Simulation summary

[DD-PBE0 on HSE06 geometries] α-Al2O3 [R-3c], C on Al's site next to Ge on Al's site, charge +1, spin 1/2, about C3 symmetry, nucleus: Al with 6 O at 1.82 to 2.16 Å, 2.99 Å from the atom with the most spin, mean of 3 alike: e²qQ/h of ²⁷Al = 5.07 MHz, Voronoi atomic spin population ρ = 0.003 electrons
[PBEsol on HSE06 geometries] aluminum nitride, S–Zr defect pair (SN–ZrAl), charge +1, spin 1/2, about Cs symmetry, nucleus: Al with 4 N at 1.86 to 1.90 Å, 3.23 Å from the atom with the most spin, mean of 2 alike (remark: the sign means little, as η is near 1): e²qQ/h of ²⁷Al = -2.90 MHz